DFT results

compound & case & functional & remark & ⟨Z*$_{aa}$⟩ of Sm [e] & bb component of the Born effective charge tensor averaged over Sm sites [e] & average c-axis Born charge of samarium [e] & ⟨Z*$_{aa}$⟩ of Al [e] & bb component of the Born effective charge tensor averaged over Al sites [e] & average c-axis Born charge of aluminum [e] \\
\hline
perovskite SmAlO3 & stress-free, space group Pnma, pseudocubic axes a ≤ b ≤ c & PBEsol on r2SCAN+rVV10 geometries & not checked against measurements & 3.96 & 4.22 & 4.22 & 2.95 & 2.91 & 2.91 \\